First-principles data

With PBE+D3(BJ), we obtain for V substituting for Ti (site 1 of 2) in HfZrTi2S8 (P2/m) (1 in 4) a net spin moment of the cell of 1.011 μB and a largest spin moment on one atom of 0.957 μB. With DFT (PBE), we obtain for BaSrTiSnO6 (Pmm2) (remark: doubtful: it includes the strain energy of another functional's geometry) an energy of formation of -2.53 eV per atom. Calculations on ordered SnS0.5Se1.5 (P21/m, monoclinic) with PET-OMAD-S+D3(BJ) (machine-learned potential) (remark: doubtful: it relaxed to a cell whose proportions differ from the given one's by over 8%) yield a bulk modulus of 44 GPa. With DFT (PBEsol), we obtain for NiSb2O4 (P42/mbc) (remark: not the ground state) a largest spin moment on one atom of 1.524 μB. Calculations on neutral V_Si in ordered Sn0.5Si0.125Ge0.375 (P3m1, trigonal) (32-atom simulation cell) with DFT (PBEsol) yield a density of states within about 0.4 eV of the Fermi level of 0.262 states/eV per atom. Calculations on Ge2SiN4 (R3m, rhombohedral) with DFT (PBE) yield a volume of 9.6 Å³ per atom. Calculations on Pb substituting for Li in LiHS (Ama2) (1 in 16) with r2SCAN+rVV10 (remark: doubtful: it includes the strain energy of another functional's geometry) yield a substitution energy of 3.74 eV. With rSCAN, we obtain for the (110) surface plane of B2 CsI (16.5 Å thin film) a calculated smallest direct gap of 3.944 eV. In the lab, bulk CsI (B2 (CsCl-type), Pm-3m) shows a band gap of 6.3 eV. With HSE06@PBE, we obtain for the (110) surface plane of orthorhombic tridymite (SiO2) (C2221, orthorhombic) (13.2 Å thin film) an ionization potential of 7.88 eV. Experimentally, SiO2 (amorphous) has an ionisation energy of 9.4 eV. With SevenNet-0 (machine-learned potential), we obtain for ZnSiO3 (Imm2, orthorhombic) an energy of formation of -2.07 eV per atom. When ZnSiO3 (orthorhombic, Pbca) is measured, the formation enthalpy is -1232 kJ/mol. With r2SCAN meta-GGA, we obtain for the (10-10) surface plane of wurtzite GaAs (P63mc, hexagonal) (13.7 Å thin film) an electron affinity of 3.87 eV. In experiments on GaAs (F-43m), the electron affinity is 4.07 eV (p-type). With DFT (PBEsol), we obtain for SrBaRhO4 (I4mm) (remark: doubtful) a spin polarisation near the Fermi level of -13.58 % and a largest spin moment on one atom of 0.288 μB. With DFT-LDA, we obtain for the (100) surface plane of NaAuO2 (C2/m, monoclinic) (6.0 Å thin film) a calculated band gap of 0.98 eV. Calculations on Si5Ge3 (P1) with rVV10 (remark: doubtful: it includes the strain energy of another functional's geometry) yield an energy of formation of 0.20 eV per atom. Calculations on kyanite (Al2SiO5) (P-1, triclinic) with mBJ yield a calculated widest gap near the Fermi level of 7.269 eV and a calculated gap between filled and empty levels of 7.269 eV. In the lab, it shows a band gap of 9.4 eV (kyanite, 300 K, normal-incidence specular reflectance). With HSE06@PBE, we obtain for a sheet of MgZnCl4 (P2/m) (1 layer) a calculated smallest direct gap of 6.147 eV. Calculations on Ga_Pb (8-fold site) in shandite-type Ni3Pb2Se2 (12.5% Ga doping) with MS2 (remark: doubtful) yield a density of states within about 0.4 eV of the Fermi level of 0.506 states/eV per atom. Calculations on Sb substituting for S (site 3 of 3) in W2S3Se (P-6m2) (1 in 18) with PET-OMat-S (machine-learned potential) (remark: doubtful: it includes the strain energy of another functional's geometry) yield a substitution energy of 2.11 eV. Calculations on Ge_Si in B27 TiSi (sublattice concentration 1/16) with DFT (PBEsol) yield a substitution energy of 0.40 eV. With DFT (PBEsol), we obtain for RhCo (P-6m2) a lattice constant a of 2.619 Å, a lattice constant c of 4.131 Å, a density of 10.95 g/cm³, a mean distance to the nearest neighbour of 2.560 Å and a shortest distance between two atoms of 2.560 Å. Calculations on the (010) surface of Cd3ZnSe2Te2 (Cm) (8.9 Å film) with DFT (PBE) yield a mean distance to the nearest neighbour of 2.605 Å, a distance between the film's outermost nuclei of 7.572 Å and a shortest distance between two atoms of 2.429 Å. With DFT (PBE), we obtain for a neutral P-on-Sb antisite in In4PAs2Sb (Pmm2) (32-atom cell, from the pure elements) a defect formation energy of -0.21 eV. With vdW-DF-C09, we obtain for chalcopyrite LiInTe2 a calculated widest gap near the Fermi level of 1.440 eV and a calculated gap between filled and empty levels of 1.440 eV. Measurements on it find a band gap of 1.46 eV (chalcopyrite). Calculations on Hf_Na in NaAu2 (Fd-3m, cubic) (sublattice concentration 1/8) with r2SCAN meta-GGA yield a substitution energy of 1.71 eV. With DFT (PBEsol), we obtain for ordered Hf0.8Zr0.2C (R-3m, rhombohedral) a density of states within about 0.4 eV of the Fermi level of 0.154 states/eV per atom. Calculations on Ag2As2S3TeSe2 (Cm) with DFT (PBEsol) (remark: doubtful: the cell and its end members may not have kept one structure) yield an energy of mixing from Ag2As2S3Te3 and Ag2As2S3Se3 in the Cm structure of -3.374 meV/atom. Calculations on B_C (next to 4 Si) in HfSi4C5 (I-4, tetragonal) (sublattice concentration 1/20) with PBE0 yield a calculated widest gap near the Fermi level of 1.929 eV, a calculated gap between filled and empty levels of 0.000 eV, a net spin moment of the cell of 1 μB and a largest spin moment on one atom of 0.188 μB. Calculations on Zn substituting for Tl (site 5 of 5) in Li6CdTl5 (P3m1) (1 in 15) with DFT (PBEsol) yield a lattice constant a of 4.777 Å, a lattice constant c of 12.03 Å, a mean distance from the doped site to its 14 nearest neighbours of 3.079 Å and a change in volume per atom of -1.800 %. With DFT (PBE), we obtain for the (11-20) surface plane of ordered Na1.5Li1.5Bi (P-6m2, hexagonal) (7.8 Å thin film) an electron affinity of 3.61 eV. Calculations on Hf3ZrN4 (Pm-3m) with DFT (PBEsol) yield a density of states within about 0.4 eV of the Fermi level of 0.295 states/eV per atom. With HSE06 hybrid DFT, we obtain for Cl_Se (next to 1 Pt and 2 Zr) in a sheet of ZrPtS2Se2 (8.33% Cl doping) a calculated widest gap near the Fermi level of 0.761 eV and a largest spin moment on one atom of 0.153 μB. With r2SCAN+rVV10, we obtain for the (11-20) surface plane of CaFCl (P63/mmc, hexagonal) (7.9 Å thin film) a surface energy of 0.70 J/m².